Calculated properties

formula & case & theory & remark & result \\
\hline
amorphous SiBCN with 8% H (modelled as Si28B24N54C8H10) & reaction Si-N + CH3OH → Si-OCH3 + H-N of one molecule with one Si-N bond, at one 1.77 Å bond picked for a low transition state, with the attacked Si bonded to 3 N and 1 C, and the leaving N to 1 H, 1 B and 1 Si at angles of 108° and 146° to the bond, with the molecule beside it, before it reacts & r2SCAN+rVV10 & the glass is a bond-switching model; other bonds change too & q_Bader(attacked Si) 2.97 e; Bader charge of the leaving nitrogen -1.90 e; atoms-in-molecules (AIM) net charge of the molecule's oxygen -1.30 e; Bader charge on the transferred H atom 0.66 e \\
amorphous SiO2 (OH/Si = 1/6, modeled as Si36O75H6) & reaction Si-O + HBr → Si-Br + H-O of one molecule with one Si-O bond, at the TS for cleavage of one typical Si–O bond (length 1.61 Å, Si–O–Si angle 156°, Si center bound to 4 O, departing O to 2 Si) & r2SCAN+rVV10 & the glass is a bond-switching model & q_Bader(attacked Si) 3.17 e; Bader charge of the leaving oxygen -1.54 e; atoms-in-molecules (AIM) net charge of the molecule's bromine -0.62 e; Bader charge on the transferred H atom 0.63 e \\
carbon-doped oxide (SiCOH) with one CH3 per Si (amorphous Si22C22O33H66 model) & reaction Si-O + H2S → Si-SH + H-O of one molecule with one Si-O bond, at one 1.63 Å bond picked for a low transition state, with the attacked Si bonded to 3 O and 1 C, and the leaving O to 2 Si at an angle of 132° to the bond, before the molecule comes & r2SCAN+rVV10 & the glass is a bond-switching model & q_Bader(attacked Si) 3.16 e; Bader charge of the leaving oxygen -1.64 e \\
amorphous TiSi2O6 & reaction Si-O + NH3 → Si-NH2 + H-O of one molecule with one Si-O bond, at one 1.63 Å bond picked as typical, with the attacked Si bonded to 4 O, and the leaving O to 2 Si at an angle of 126° to the bond, at the transition state & r2SCAN+rVV10 & a learned potential made the glass; other bonds change too & q_Bader(attacked Si) 3.23 e; Bader charge of the leaving oxygen -1.51 e; atoms-in-molecules (AIM) net charge of the molecule's nitrogen -1.55 e; Bader charge on the transferred H atom 0.59 e \\
hydrogenated a-SiC containing 42 atom % H (Si40C44H60 supercell) & reaction Si-H + H2S → Si-SH + H2 of one molecule with one Si-H bond, at one 1.49 Å bond picked for a low transition state, with the attacked Si bonded to 1 H and 3 C, and the leaving H to 1 Si, at the transition state & r2SCAN+rVV10 & the glass is a bond-switching model & q_Bader(attacked Si) 2.68 e; Bader charge of the leaving hydrogen -0.30 e; atoms-in-molecules (AIM) net charge of the molecule's sulfur -0.45 e; Bader charge on the transferred H atom 0.13 e \\
a-MgSiO3 & reaction Si-O + HBr → Si-Br + H-O of one molecule with one Si-O bond, in the product, attacked Si[4O] on a representative 1.62 Å bond, leaving O[1Si, 2Mg] at 100° and 141° to the bond & r2SCAN+rVV10 & a learned potential made the glass; other bonds change too; the molecule falls apart with no barrier; the attacked bond doesn't fully break & q_Bader(attacked Si) 3.18 e; Bader charge of the leaving oxygen -1.51 e; atoms-in-molecules (AIM) net charge of the molecule's bromine -0.77 e; Bader charge on the transferred H atom 0.63 e \\
hydrogenated amorphous silicon, with 10% H (modelled as H12Si108) & reaction Si-H + HCl → Si-Cl + H2 of one molecule with one Si-H bond, at one 1.5 Å bond picked for a low product, with the attacked Si bonded to 1 H and 3 Si, and the leaving H to 1 Si, in the product & r2SCAN+rVV10 & a learned potential made the glass & q_Bader(attacked Si) 0.53 e; atoms-in-molecules (AIM) net charge of the molecule's chlorine -0.77 e \\
a-Hf2Si2O5N2 & reaction Si-N + H2 → Si-H + H-N of one molecule with one Si-N bond, at one 1.74 Å bond picked as typical, with the attacked Si bonded to 1 O and 3 N, and the leaving N to 2 Si and 1 Hf at angles of 91° and 138° to the bond, before the molecule comes & r2SCAN+rVV10 & a learned potential made the glass & q_Bader(attacked Si) 3.12 e; Bader charge of the leaving nitrogen -2.10 e \\